{"formula": "lithium carbodiimide (Li₂CN₂)", "sg": "I4/mmm, #139", "case": "under uniaxial strain of +1% in the [001] direction", "xc": "PBEsol", "bulk modulus [GPa]": 51}